First-principles data

Calculations on selenium at the carbon position (site 2 of 5) in Zr2Ta2MoC5 in Imm2 (substitution level 1/15) with HSE yield a substitution energy of 0.95 eV. Calculations on Sr2CaAu (0 1 0) in Pnma (film thickness 20.6 Å) with r²SCAN yield an E_vac − E_F of 2.59 eV. Calculations on indium at the molybdenum position in Mg2Mo3O8 in P6_3mc (substitution level 1/6) with r2SCAN+D3(BJ) (remark: doubtful: it includes the strain energy of another functional's geometry) yield a substitution energy of 2.52 eV. With MS-B86bl, we obtain for the neutral germanium vacancy in Heusler LiNi2Ge (supercell size: 32 atoms) an electronic density of states near the Fermi level (within about 0.4 eV) of 0.579 states/eV per atom. With GGA-PBEsol, we obtain for gallium at the aluminum position in InAlB4N6 in P3m1 (substitution level 1/4) a substitution energy of 1.88 eV. Calculations on the neutral ruthenium vacancy (14-fold site) in Ru3PtGa4 in R-3m (supercell size: 32 atoms) with r2SCAN+SOC yield an electronic density of states near the Fermi level (within about 0.4 eV) of 0.366 states/eV per atom. With r2SCAN+SOC, we obtain for antimony at the silicon position in Ta2Co3Si in P6_3/mmc (substitution level 1/6) (remark: doubtful: it includes the strain energy of another functional's geometry) a substitution energy of 2.17 eV. Calculations on CrCo5 (0 1 0) in Cm (film thickness 4.9 Å) with GGA-PBEsol yield an electronic density of states near the Fermi level (within about 0.2 eV) of 1.364 states/eV per atom, a degree of spin polarisation around E_F of -45.02 % and a maximum site-projected spin moment of 1.768 μ_B.